[HISS] LaTeO₄F (space group No. 12) (remark: doubtful): hole effective mass (harmonic mean over directions) = 4.245 m_e